Computed values

Crystal  Symmetry  Case  Functional  Remark  Spectral width of the emission at T = 0 K (e⁻ capture, initial q = +2) [eV]
monoclinic HfO2  P21/c  W on Hf's site, net spin 0 μB at charge +2 and 1 μB at charge +1  DFT (r2SCAN)  such values missed their lab check  0.53